{"compound": "4H-SiC", "space_group": "P6_3mc, No. 186", "system": "(B_C–F_i) defect complex, 4H, C(k) site, q = +1, S = 1/2, approx. Cs symmetry", "method": "DFT-HSE06", "total spin population on the B atoms [electrons]": 0.38, "total spin population on the C atoms [electrons]": 0.34, "total spin population on the F atoms [electrons]": 0.05, "total spin population on the Si atoms [electrons]": 0.24}
{"compound": "diamond cubic Si", "system": "(B_Si–C_i) defect complex, 0 charge state, S = 1/2, near-C2v symmetry", "method": "r²SCAN on HSE06 geometries", "total spin population on the B atoms [electrons]": 0.00, "total spin population on the C atoms [electrons]": 0.55, "total spin population on the Si atoms [electrons]": 0.46}
{"compound": "sinoite (Si2N2O)", "system": "(B_Si–v_N) defect complex, defect charge -1, electron spin 1/2, point symmetry ~C1", "method": "DD-PBE0 on HSE06 geometries", "remark": "this charge is never the stable one", "total spin population on the B atoms [electrons]": 0.28, "total spin population on the N atoms [electrons]": 0.16, "total spin population on the O atoms [electrons]": 0.09, "total spin population on the Si atoms [electrons]": 0.47}
{"compound": "C", "space_group": "Fd-3m", "system": "B on C's site next to a vacancy of C, charge -1, spin 1, about C3v symmetry", "method": "PBEsol on HSE06 geometries", "total spin population on the B atoms [electrons]": -0.03, "total spin population on the C atoms [electrons]": 2.03}
{"compound": "α-quartz SiO2", "system": "(B_Si–H_i) defect complex, defect charge +1, electron spin 1/2, point symmetry ~C1", "method": "DFT-HSE06", "remark": "HSE06, which gave the structure, may spread the hole too far", "total spin population on the B atoms [electrons]": -0.02, "total spin population on the H atoms [electrons]": 0.00, "total spin population on the O atoms [electrons]": 1.03, "total spin population on the Si atoms [electrons]": -0.01}
{"compound": "zinc-blende Si0.5Ge0.5", "system": "(B_Si–v_Si) defect complex, chemically ordered alloy, defect charge 0, total spin 1/2, approximate point group Cs", "method": "PBEsol on HSE06 geometries", "total spin population on the B atoms [electrons]": 0.01, "total spin population on the Ge atoms [electrons]": 0.63, "total spin population on the Si atoms [electrons]": 0.36}
{"compound": "h-BN", "space_group": "P6_3/mmc, No. 194", "system": "point defect O_N, at the experimental lattice constants, 0 charge state, spin-1/2, near-Cs symmetry", "method": "DD-PBE0 on HSE06 geometries", "total spin population on the B atoms [electrons]": 0.81, "total spin population on the N atoms [electrons]": 0.13, "total spin population on the O atoms [electrons]": 0.06}